In2Ga2Sb3As in R3m by PBEsol => density of electronic states g(E) within roughly 0.2 eV on either side of the Fermi level 0.075 states/eV per atom
Ag2ZnGeS2Se2 in Fmm2 by SevenNet-l3i5 (machine-learned potential) => atomic volume 23.9 Å3/atom
HfTiMo2O10 in P-1, +0.8% uniaxial strain along [001] by RS-DDH => calculated min. direct gap 4.444 eV
FeNi9Zn2 in P4/mmm by rSCAN (remark: doubtful: it includes the strain energy of another functional's geometry) => heat of formation -0.12 eV per atom
BaIr2Ga5 in Immm by PBEsol => Debye temperature from elastic constants 241.2 K
NbW7 in P4/mmm, +3.6% uniaxial strain along [110] by SevenNet-0 (machine-learned potential) => strain energy per atom 7.957 meV per atom, tension-positive uniaxial stress 4.271 GPa
CrIr2Co in Pmmn by PBEsol => density of electronic states g(E) within roughly 0.2 eV on either side of the Fermi level 0.935 states/eV per atom
Sb2TeO6 in Aea2 by HSE06 => strong-absorption onset (α = 10 μm⁻¹) 3.670 eV, reflectance at 589 nm 16.86 %, index of refraction n for 589 nm light 2.393, extinction coefficient k at 589 nm 0.039, index of refraction n for 193 nm light 2.426, extinction coefficient k at 193 nm 1.079
Ga4Al4Se7S in P3m1, +4.5% biaxial strain in the (0001) plane by rVV10 => atomic volume 26.7 Å3/atom
MgSc2SnN4 in Pmm2 by PET-MAD-S 1.6 (machine-learned potential) => isotropic shear modulus μ (Hill approximation) 71.83 GPa, VRH-averaged elastic modulus E 184.9 GPa, ν (Hill average) 0.287, polycrystalline longitudinal sound velocity 7.313 km s⁻¹, S-wave velocity of the polycrystalline material 3.998 km s⁻¹, Debye temperature from elastic constants 559.6 K
Fe4Co4N in I4/mmm by LDA => density of electronic states g(E) within roughly 0.2 eV on either side of the Fermi level 1.035 states/eV per atom, spin polarisation near the Fermi level -52.09 %, largest on-site spin moment 2.192 μB
RhAgCuAl5 in P3m1 by r2SCAN => atomic volume 15.4 Å3/atom